* rhombohedral Bi (#166), substitutional lead impurity, 1/32 substitution: DFT-r2SCAN (remark: doubtful) average DOS within approximately ±0.4 eV of the Fermi level 0.225 states/eV per atom